With r2SCAN on HSE06 geometries, we obtain for the complex formed by nitrogen on the arsenic site and a hydrogen interstitial in GaAs (charge 0, spin 1/2, about C3v symmetry, nucleus: As with 4 Ga at 2.43 to 2.45 Å, 2.43 Å from the atom with the most spin, mean of 3 alike) (remark: the isotropic part lacks core polarization; in a test radical the isotropic part was over 25% off the all-electron value) a ⁷⁵As isotropic hfcc of 75.1 MHz and a ⁷⁵As dipolar hyperfine coupling A_dip (A∥ = A_iso + 2A_dip) of 14.6 MHz.